## MnPtCu<sub>2</sub> (I4/mmm, no. 139)
MGGAC results
net magnetic moment μ: 1.10 μB/atom

## Heusler Co<sub>2</sub>MnSb (Fm-3m, no. 225), under 3 GPa pressure
SCAN+rVV10 results
net magnetic moment μ: 1.50 μB/atom

## FeScF<sub>6</sub> (R-3, no. 148)
DFT (LDA) results
net magnetic moment μ: 0.62 μB/atom

## CrCuTe<sub>4</sub> (P2/m, no. 10)
r2SCAN+rVV10 results
net magnetic moment μ: 0.48 μB/atom

## CrC (Fm-3m, no. 225), -0.8% equibiaxial strain in (110)
revTPSS results
net magnetic moment μ: 0.81 μB/atom

## Sr<sub>2</sub>Mn<sub>3</sub>As<sub>2</sub>O<sub>2</sub> (I-4m2, no. 119)
DFT-PBEsol results
net magnetic moment μ: 0.47 μB/atom

## BaRhAsO<sub>6</sub> (P312, no. 149), at the lattice parameters of BaRhSbO<sub>6</sub>
HISS results
net magnetic moment μ: 0.22 μB/atom

## RbCrTe2 (R3m)
DFT-PBEsol results
net magnetic moment μ: 0.75 μB/atom